Compound	Space group	Functional	Formation energy per atom [eV atom⁻¹]
HfSn7B4N4	Cm	DFT (PBEsol)	0.2